Computed values

Crystal; Symmetry; Case; Theory; Q_N (Bader, single atom at r = 1.2 Å from the defect centre) [e]; Mean QTAIM charge q(N) of 4 atoms 1.9 Å from the centre of the defect [e]; Q_Si (Bader, single atom at r = 2.5 Å from the defect centre) [e]; Q_N (Bader, single atom at r = 2.8 Å from the defect centre) [e]; Mean QTAIM charge q(Si) of 2 atoms 2.9 Å from the centre of the defect [e]; Q_Si (Bader, single atom at r = 3.0 Å from the defect centre) [e]
β-silicon nitride; No. 176; complex formed by a C substitutional on Si and a C substitutional on Si, net charge -2 e; r²SCAN; -1.46; -1.88; 3.06; -2.32; 3.08; 3.06